Calculated properties

SrAgTe2 [I4/mmm] by r2SCAN+rVV10 → states at the Fermi level 0.11 per eV per atom
Rh12GaB6 [Im-3] by DFT (r2SCAN) → states at the Fermi level 0.66 per eV per atom
La4Rh7P6 [Im-3m] by DFT (r2SCAN) → states at the Fermi level 0.50 per eV per atom
Pd5Sb [C2/m] by DFT (r2SCAN) → states at the Fermi level 0.49 per eV per atom
Ba2ZnGa5 [Cmcm] by DFT (r2SCAN) → states at the Fermi level 0.27 per eV per atom
Ba8RhPtAg2 [P2/m] by DFT (r2SCAN) → states at the Fermi level 0.47 per eV per atom
La2Mg12Ga7 [P-3] by DFT (r2SCAN) → states at the Fermi level 0.38 per eV per atom
Mg5Ag6Au [Immm] by DFT (r2SCAN) → states at the Fermi level 0.28 per eV per atom
Fe2Pd3Au3 [Pmmm] by DFT (r2SCAN) → states at the Fermi level 0.37 per eV per atom
Sc3Ga2Al [Cmmm] by DFT (r2SCAN) → states at the Fermi level 0.39 per eV per atom
CaIr2Al10 [Cmcm] by DFT (r2SCAN) → states at the Fermi level 0.15 per eV per atom
ordered Mg0.5Zn1.5Al [C2/c] by DFT (r2SCAN) → states at the Fermi level 0.29 per eV per atom
TiNiAs [Pnma] by DFT (r2SCAN) → states at the Fermi level 0.65 per eV per atom
Pt2ZnIn2 [P-3m1] by DFT (r2SCAN) → states at the Fermi level 0.28 per eV per atom
Cu3Au2Ga2 [C2/m] by DFT (r2SCAN) → states at the Fermi level 0.26 per eV per atom
Ta2NbCo9 [R-3m] by DFT (r2SCAN) → states at the Fermi level 0.74 per eV per atom
LaLuO2 [R-3m] by DFT (r2SCAN) → states at the Fermi level 0.16 per eV per atom
TiPd2Au [P4/mmm] by DFT (r2SCAN) → states at the Fermi level 0.52 per eV per atom
La3GaSn2 [Pnma] by DFT (r2SCAN) → states at the Fermi level 0.49 per eV per atom
LaMgIn2 [Cmcm] by DFT (r2SCAN) → states at the Fermi level 0.52 per eV per atom
Ba3Au4 [Immm] by DFT (r2SCAN) → states at the Fermi level 0.65 per eV per atom
LaCeHgO2 [I4mm] by DFT (r2SCAN) → states at the Fermi level 0.47 per eV per atom
Y3In4 [Immm] by DFT (r2SCAN) → states at the Fermi level 0.50 per eV per atom
Ba6InI5 [C2/m] by r2SCAN+rVV10 → states at the Fermi level 0.42 per eV per atom